Computed values

formula & space group & case & theory & remark & result \\
\hline
NbAs & I41md & free-standing 0.68 nm thick (112) film, 6 atomic layers, unlike faces with the top one Nb-terminated, with 3.2 F atoms/nm² adsorbed in an ordered layer on the top face & DFT (r2SCAN) & magnetic here, unlike the bulk, perhaps spuriously & F height above the topmost atom of the film 1.37 angstrom; shortest F–Nb adsorbate–substrate distance 2.16 angstrom \\
cubic Cu & Fm3̄m, no. 225 & freestanding (110) thin film (t = 1.14 nm), 9 atomic layers thick, top surface covered by an ordered fluorine overlayer at 5.5 atoms nm⁻² & DFT (r2SCAN) & - & F height above the topmost atom of the film 1.42 angstrom; shortest F–Cu adsorbate–substrate distance 1.92 angstrom \\